First-principles data

crystal, space group, system, method, remark, result
clean monoclinic HfO2(-111) slab, -, "surface Hf atom (bonded to 6 O, and to S of the adsorbate; 1.1 Å below the adsorbate-free surface's top heavy atom) beside intact adsorbed MeSH, adsorption density 0.76 nm⁻²", PBEsol ΔSCF on r2SCAN+rVV10 geometries, "its lab check passed, but had no case like this; its calibration, in a metal, may not carry over; at best metastable, as a reacted form is lower; less sure for a transition metal in a compound", "core-level Hf 4f7/2 binding energy (from the vacuum level of the adsorbate-free surface, calibrated to one measured line) 21.38 eV"
α-quartz SiO2, P3221, "vacancy–H defect pair (Vac_{Si}–H_{i}), m = 1 μB (q = 0) and 0 μB (q = -1), metastable geometry for q = 0 and -1", DFT (r2SCAN), this method missed its lab check, transition level above valence band (0/-1) 2.07 eV; transition level below conduction band (0/-1) 4.54 eV